First-principles data

When an O atom (neighbours Zn at 1.94 Å (which has 4 O), Zn at 1.97 Å (4 O), In at 2.16 Å (4 O), In at 2.16 Å (5 O); 2.74 Å from the defect) at an O vacancy holding two H (charge 0; as two H on metals; the missing O was bonded to 1 In, 1 Ga and 1 Zn; nearest metals Ga at 1.9 Å, Zn at 2.3 Å, In at 2.5 Å, Ga at 2.8 Å and Ga at 3.1 Å) in am-InGaZnO4 is calculated with LAK on r2SCAN geometries (remark: such values missed their lab check; a learned potential made the glass; includes a lasting rearrangement of the glass), the oxygen-17 quadrupolar coupling C_Q is 1.66 MHz and the quadrupolar asymmetry is 0.71.